1. pristine Ge(100) in the p(2×2) buckled-dimer reconstruction after an uptake of 6.3 Br atoms nm⁻², recoil ejection of GeBr from the surface, 7.012 eV of recoil energy imparted along the outward normal to the entire GeBr moiety, attached via 3 Ge–Ge bonds with its Ge lying 2.18 Å beneath the topmost atom, 1.28 nm² simulation cell, 0 K, single run: r²SCAN molecular dynamics E_kin,⊥(GeBr) at t = 17.18 fs 6.27 eV, E_kin,⊥(GeBr) at t = 39.28 fs 4.43 eV, E_kin,⊥(GeBr) at t = 60.11 fs 3.24 eV, E_kin,⊥(GeBr) at t = 88.26 fs 2.43 eV, E_kin,⊥(GeBr) at t = 118.31 fs 1.83 eV, E_kin,⊥(GeBr) at t = 154.31 fs 1.34 eV